Calculated properties

TaRu (P4/nmm, tetragonal) / LAK / density of states within about 0.2 eV of the Fermi level: 0.684 states/eV per atom / mean Fermi velocity: 3.956 10⁵ m/s
SrTaNO₂ (P4mm, tetragonal) / r2SCAN+D3(BJ)-ATM / mean electronic relative permittivity: 5.224 / long-wavelength refractive index (mean over directions): 2.286
Pd₂Ag₃ (R-3m, rhombohedral) / PBEsol / bulk modulus: 151 GPa
CsLi2As (R-3m) / MS2 / volume: 27 Å³/atom
Ti₂CuAl₈ (P4/mmm, tetragonal) / r²SCAN / phonon-limited resistivity at 300 K: 29 μΩ cm
Cu₂ScAlS₄ (I-42m, tetragonal) / PET-OMat-S (machine-learned potential) / bulk modulus: 76 GPa
Sc₃Si₅ (P-62m, hexagonal) / PBEsol (remark: without LO-TO splitting) / top optical phonon: 427 cm-1
BaWF₆ (Fm-3m, cubic), +2% uniaxial deformation along [001] / vdW-DF3-opt1 / energy relative to the unstrained cell: 3.038 meV/atom / uniaxial stress, positive in tension: 1.977 GPa
Ag2CuSbTe4 (I-42m) / PET-OMat-S (machine-learned potential) / lowest optical phonon at the zone centre (negative if imaginary): 14.51 cm⁻¹
Hf₂CrRh (P4/mmm, tetragonal) / r2SCAN+rVV10 (remark: doubtful: it includes the strain energy of another functional's geometry) / energy of formation: -0.4 eV/atom
La₂ScInO₆ (R-3, rhombohedral) / HSE06 / density: 6.510 g/cm³ / mean distance to the nearest neighbour: 2.144 Å / lattice constant a: 5.813 Å / lattice constant c: 13.95 Å / mean distance from the Sc site to its 6 nearest neighbours: 2.087 Å
LaRh₂PtB (P4/mmm, tetragonal), lattice fixed to that of YRh₂PtB / PET-OMat-S (machine-learned potential) / lowest optical phonon at the zone centre (negative if imaginary): 74.09 cm⁻¹